Calculated properties

According to PBE, rhombohedral O3Rb2Sn2 in #166 (lattice parameters set to K2Sn2O3 values) has a lowest optical phonon at the zone centre (negative if imaginary) of 54.79 cm⁻¹.

At the PET-OMat-S (machine-learned potential) level, AlB2Cr2 MAB phase (-1% biaxial strain parallel to (100)) shows a volume of 9.3 Å³/atom.

At the optB86b-vdW level, orthorhombic Co2Ge3Sc3 in #63 shows a density of states within about 0.4 eV of the Fermi level of 0.683 states/eV per atom.

According to PBE, AuSn in P3m1 has a density of states within about 0.4 eV of the Fermi level of 0.406 states/eV per atom.

According to PBE, trigonal Cu2HfMgO4 in #164 has a density of 6.189 g/cm³, a mean distance to the nearest neighbour of 1.891 Å, a lattice constant a of 3.302 Å, a lattice constant c of 11.20 Å and a mean distance from the Mg site to its 6 nearest neighbours of 2.157 Å.

At the HSE06@PBE level, cristobalite-type boron arsenate shows a calculated band gap of 6.34 eV.

According to r2SCAN, monoclinic ordered Si0.375Ge0.625 in #6 has a formation energy of 0.01 eV/atom.

According to PBE0, cubic CdCl8Li6 in #225 has a calculated smallest direct gap of 6.499 eV.

At the PBEsol level, orthorhombic Fe2Ni3Ru3 in #47 (under uniaxial strain of +2.4% in the [010] direction) shows a volume of 11.8 Å³/atom.

At the LDA (VWN) level, tetragonal AlN2Y in #123 shows a hole mass (harmonic mean over directions) of 0.230 m_e.

According to PBE, orthorhombic CuPt3 in #47 (under uniaxial strain of +2.4% in the [001] direction) has a volume of 14.9 Å³/atom.

At the SevenNet-l3i5 (machine-learned potential) level, rhombohedral ordered AgTa0.5Nb0.5O3 in #148 shows an elastic constant C44 of 59.32 GPa, a Poisson's ratio (Hill average) of 0.339, a longitudinal speed of sound in a polycrystal of 5.659 km/s, a transverse speed of sound in a polycrystal of 2.790 km/s and an elastic Debye temperature of 401.1 K.